First-principles data

1. WMoO6, sheet: hybrid DFT (HSE06) (remark: doubtful) IP 9.75 eV
2. AgGaSeTe (space group P3m1), -2.4% uniaxial strain along [0001]: PET-OMat-S (machine-learned potential) E(ε) − E(0) 2.250 meV atom⁻¹, tension-positive uniaxial stress -1.366 GPa